Calculated properties

According to r2SCAN, quasi-harmonic to first order, zircon ThGeO4 has an average linear CTE at 300 K (r2SCAN) of 2.4 ppm/°C, an average linear thermal expansion coefficient from 300 to 1000 K calculated with r2SCAN of 3.3 ppm/°C and a Grüneisen γ (300 K, r²SCAN) of 0.54. Experiment gives it a linear thermal expansion coefficient of 2.1 10⁻⁶/K (β, zircon, along a, 293 to 793 K). According to r2SCAN, quasi-harmonic to first order, HoPd2Pb [Fm-3m] has an average linear CTE at 300 K (r2SCAN) of 21.8 ppm/°C, a Grüneisen γ (300 K, r²SCAN) of 3.37 and an isochoric temperature derivative of pressure at 300 K from r2SCAN of 7.06 MPa/K. At the r2SCAN+rVV10, quasi-harmonic to first order level, zinc-blende MgSe shows an average linear CTE at 300 K (r2SCAN) of 5.4 ppm/°C, an average linear thermal expansion coefficient from 300 to 1000 K calculated with r2SCAN of 6.2 ppm/°C and a Grüneisen γ (300 K, r²SCAN) of 0.56. According to r2SCAN, quasi-harmonic to first order, wurtzite MgS has an average linear CTE at 300 K (r2SCAN) of 5.3 ppm/°C, an average linear thermal expansion coefficient from 300 to 1000 K calculated with r2SCAN of 6.4 ppm/°C, a Grüneisen γ (300 K, r²SCAN) of 0.59, an isochoric temperature derivative of pressure at 300 K from r2SCAN of 0.93 MPa/K, a linear thermal expansion coefficient along the a axis at 300 K (r2SCAN) of 6.3 ppm/°C and an axial thermal expansivity along b at T = 300 K from r²SCAN of 6.3 ppm/°C. Measurements on MgS (cubic, Fm-3m) find a linear thermal expansion coefficient of 14.6 10⁻⁶/K.